PBEsol ΔSCF on r2SCAN geometries gives an O atom (bonded to 4 Zr at 2.06 to 2.53 Å; 4.1 Å into the amorphous ZrO2 from the electrode's outer plane) in a stack of amorphous ZrO2 between TiN(001) electrodes with 5.2 more O per nm² (remark: atoms' shifts narrowly missed their lab check; one small model of the interface; the shift's zero is unsure by a few tenths of an eV) an O 1s peak shift toward higher binding energy from the average position in a-ZrO2 at 3 to 5.5 Å from the metal surface of 0.21 eV, an initial-state component of the O 1s BE shift (vs. mean BE 3–5.5 Å from the metal in a-ZrO2) of 0.17 eV and a screening contribution to the O 1s binding energy shift relative to the average at 3–5.5 Å from the metal in amorphous ZrO2 of 0.04 eV.
r2SCAN+rVV10 gives single-layer SnSe with the SnS-type structure (at +4% strain along the armchair axis with the other axis held, uniform polarization reversal at fixed lattice, at the transition state) (remark: not checked against measurements) a minimum bond length d(Sn–Se) for Sn in 5-fold coordination of 2.67 Å and a distance from 5-coordinate Sn to its farthest Se neighbor of 3.45 Å.